Calculations on the etch step (*Ge)SiH2Cl + H2O(g) → *GeH + SiH2Cl(OH)(g) (H2O breaking the last Si-Ge back bond) on H-terminated Ge(111) (one H per surface Ge atom) (lateral cell size: 1.25 nm²) with r²SCAN+rVV10 yield a length of the new Ge-H bond in the product of 1.54 Å.